Computed values

KNa₂UBr₆ (R3) | r2SCAN+U | opposite-spin valence band edge below the VBM: 2.44 eV | opposite-spin conduction band edge above the CBM: 0.22 eV